Computed values

The C_{P}-C_{P} complex in InP (charge +2, Cs symmetry, local vibrational mode: the 2nd highest of 5, in a phonon gap) was studied in r2SCAN meta-GGA (remark: its lab check passed, but had no case like this), where its change in harmonic wavenumber when both of the defect's carbon-12 atoms are replaced by carbon-13 equals -7.2 1/cm.
The Cu_{Zn}-Li_{i} complex in ZnO (charge 0, Cs symmetry, local vibrational mode: the 5th highest of 7, mainly a stretch of O-Li, in a phonon gap) was studied in r2SCAN meta-GGA (remark: its lab check passed, but had no case like this), where its harmonic frequency shift on replacing the defect's ⁷Li with ⁶Li equals 4.1 1/cm and its change in harmonic vibrational frequency on ¹⁸O labelling of one ¹⁶O lying 2.13 Å from the Li of the defect equals -6.6 1/cm.
Within r2SCAN meta-GGA, the B_{Ga}-Mg_{Ga} complex in GaN (charge 0, C1 symmetry, local vibrational mode: the 3rd highest of 9, mostly of atoms other than the defect's B) is found to have a ¹¹B→¹⁰B isotope shift of the harmonic frequency for the defect's B atom of 2.6 1/cm.